Calculated properties

Crystal & System & Method & Remark & Marcus hole-capture barrier, q = +2 [eV] \\
\hline
baddeleyite-type HfO$_2$ & pair made of S on the O site and a vacant O site, on O bonded to 3 Hf at 2.08 Å on average and O bonded to 3 Hf at 2.08 Å on average, magnetization 1 μB per cell at charge +3 and 0 μB per cell at charge +2, not the lowest-energy form at charge +3 & r2SCAN & it has rearranged away from the named sites; one charge is never the lowest (negative U); the host also self-traps holes; from an extrapolated curve; such barriers missed their lab check, and real ones can be far lower & 0.18 \\